Calculated properties

Formula  Space group  System  Theory  Remark  Result
α-quartz SiO2  P3221  Sn on Si's site next to interstitial Li, charge 0, spin 1/2, about C1 symmetry, nucleus: O with 1 Si at 1.60 Å, 1 Li at 1.83 Å and 1 Sn at 2.11 Å, 2.11 Å from the atom with the most spin  HSE06  -  ¹⁷O Fermi contact term -130 MHz; anisotropic ¹⁷O hyperfine coupling constant b (A∥ = a + 2b) -26.5 MHz; net spin within the atom's Voronoi cell 0.165 electrons; spin-up minus spin-down s occupation in the atom's PAW sphere 0.015 electrons; p-projected spin magnetization within the atom's PAW sphere 0.127 electrons
otherwise H-covered Si(110)  -  band of the bend of SiH bonded to three Si (8 modes per cell) at the reacting site after the step BCl3(g) → BCl2* + Cl* (at two bonded surface atoms (bare Si and bare Si)), 1.3 nm² cell  rev-vdW-DF2  not checked against measurements; the product may have lower forms  IR intensity per cell with the field normal to the surface 4.7 km/mol
a-Ga2O3  -  H atom (neighbours Ga at 1.56 Å (which has 3 O); nearest O at 2.51 and 2.71 Å) at an O vacancy holding one H (charge 0; as H on metal; the missing O was bonded to 3 Ga; nearest metals Ga at 1.7 Å, Ga at 2.5 Å, Ga at 2.7 Å, Ga at 3.2 Å and Ga at 3.7 Å)  HSE06 on r2SCAN geometries  a learned potential made the glass; this form is never the stable one in HSE06  s-like net spin within the atom's PAW radius 0.004 electrons
gas-phase reaction Cr(CO)5(CNMe) → Cr(CO)5 + CNMe  -  CNMe: methyl isocyanide  a collision-limit estimate on ωB97M-V//PBE0-D3(BJ)  not checked against measurements  upper-limit estimate of log10(k∞ / s⁻¹) at T = 200 °C -1.4; upper-limit estimate of log10(k∞ / s⁻¹) at T = 300 °C 2.0; upper-limit estimate of log10(k∞ / s⁻¹) at T = 400 °C 4.4
(CH3)3CNH2(ads) on Cl-precovered Mo(110) with an Cl areal density of 8.0 × 10^14 cm⁻²  -  surface cell area 1.12 nm²  optB88-vdW//rev-vdW-DF2  the same calculation in rev-vdW-DF2 missed its lab check on clean surfaces; the layer rearranges into a higher form than its reference, and a lower one may exist  energy of adsorption (negative = exothermic) -0.49 eV; adsorption energy penalty vs. the clean surface (positive = weaker binding) 0.91 eV
the aqueous cleavage of the Ge-O bond of Ge(OH)3-OSiH3 (a cluster model of SiGe's oxide) by acid hydrolysis with H3O⁺  -  2 further explicit waters, etchant at 1 mol/L, an alternative to the lowest path found, associative path  PBE0-D3(BJ)/SMD//B3LYP-D4  this method missed its lab check; probably too high, as the hydronium must stay beside the bond  activation free energy at 25 °C (largest rise from the reactants or any earlier minimum) 61.4 kJ/mol
otherwise unpassivated InN(10-10) surface  -  reaction SiH3* → SiH2* + H* (decomposition of an adsorbed fragment; the group's H moves to a surface N atom that is two bonds from its site, and its Si atom bonds to a surface In atom that is three or more bonds from its site) at two bonded surface atoms (In-H and N-SiH3), 1.61 nm² surface cell  HSE06-D3(BJ)//r2SCAN+rVV10  r2SCAN+rVV10 missed its lab check on barriers; other bonds change too; the product isn't quite the equation's  ΔE‡_rev 0.98 eV
cubic GaP  F-43m  substitutional Sb solute on the Ga site at a coherent (111) twin boundary, rotation twin, q = 0  r2SCAN (VASP)  -  relaxation volume at a bulk-like site far from the fault plane 17.7 Å3
monoclinic HfO2  P21/c  La on Hf's site next to Zr on Hf's site, charge 0, spin 1/2, about C1 symmetry, nucleus: Zr with 7 O at 1.97 to 2.27 Å, part of the defect, 3.89 Å from the atom with the most spin  HSE06  -  CQ(⁹¹Zr) 31.1 MHz; asymmetry of the EFG tensor 0.73; net spin within the atom's Voronoi cell 0.000 electrons
bare, unpassivated NiSi(010) (space group No. 62, Pnma setting, b shortest)  -  surface Ni atom (bonded to 5 Si, and to Ti of the adsorbate; 0.1 Å below the adsorbate-free surface's top heavy atom) beside reacted TiBr4 (split into Br3Ti (on Ni and Si) and Br (on Si)), 0.89 nm⁻² coverage  r2SCAN on r2SCAN+rVV10 geometries  the thin slab distorts; the surface is metastable, as it has a lower form; other products may be lower  atoms-in-molecules (AIM) charge on Ni in the ground state -0.50 e; Q_Bader of Ni (final state, incl. core-hole charge) -0.15 e
h-BN  P63/mmc  Al on B's site next to a vacancy of N, at the measured lattice, charge 0, spin 1/2, about C2 symmetry, nucleus: Al with 2 N at 1.79 Å, part of the defect, 2.19 Å from the atom with the most spin  r2SCAN on HSE06 geometries  the isotropic part lacks core polarization  a_iso(²⁷Al) -94.7 MHz; ²⁷Al anisotropic hyperfine constant b (A∥ = a + 2b) 18.2 MHz
the aqueous cleavage of the Si-O bond of Si(OSiH3)(OH)F-OSiH3 (a cluster model of SiO2) by H3PO4 with H3O⁺  -  3 further explicit waters, etchant at 1 mol/L, its parts already together, associative path  ωB97M-V/SMD//B3LYP-D4  this method missed its lab check  electronic part (gas phase) of the Gibbs activation barrier at 25 °C -9.4 kJ/mol; solvation contribution to the Gibbs free energy of activation (implicit solvent, 25 °C) -7.5 kJ/mol; ΔZPVE term in ΔG‡ (25 °C) 17.9 kJ/mol; ΔH_therm contribution to ΔG‡(25 °C) -7.3 kJ/mol; entropic component of the activation free energy (−TΔS, 25 °C) 75.4 kJ/mol
beta-Si3N4  P63/m  Si on N's site next to Ti on Si's site, charge +2, spin 3/2, on the N site with 3 Si at a mean 1.74 Å, about Cs symmetry, nucleus: Si with 3 N at 1.73 to 1.76 Å, 2.56 Å from the atom with the most spin, mean of 2 alike  DD-PBE0 on HSE06 geometries  the ground state is unsure; the isotropic part lacks core polarization  ²⁹Si Fermi contact term -60.5 MHz; axial component b of the ²⁹Si hyperfine tensor (A∥ = a + 2b) -6.09 MHz
gas-phase formation of NiH2 and HCl from NiHCl and H2 by protonolysis  -  -  ωB97X-D3(BJ)  -  newly formed H–Cl bond distance in product 2 1.28 angstrom; H-Cl Mayer BO (bond formed, product 2) 0.99
the aqueous cleavage of the Si-N bond of Si(NHSiH3)F2-NHSiH3 (a cluster model of silicon nitride) by HO2⁻ (keeping its O-O bond)  -  3 further explicit waters, etchant at 1 mol/L, associative path  ωB97M-V/SMD//B3LYP-D4  this method missed its lab check; the change with temperature is unreliable; ωB97M-V's Si-N barriers are far below those from measured etch rates  activation free energy at 80 °C (largest rise from the reactants or any earlier minimum) 44.6 kJ/mol; log₁₀(k_TST/s⁻¹) per bond (80 °C, [etchant] = 1 M) 6.3
neutral aqueous hydrolysis of Si(OH)3-F at the Si–F bond  -  no extra explicit waters, [etchant] = 1 mol/L, by an associative mechanism  ωB97M-V/SMD//B3LYP-D4  this method missed its lab check  electronic part (gas phase) of the Gibbs activation barrier at 25 °C 97.1 kJ/mol; solvation contribution to the Gibbs free energy of activation (implicit solvent, 25 °C) -5.3 kJ/mol; ΔZPVE term in ΔG‡ (25 °C) 10.3 kJ/mol; ΔH_therm contribution to ΔG‡(25 °C) -5.3 kJ/mol; entropic component of the activation free energy (−TΔS, 25 °C) 33.1 kJ/mol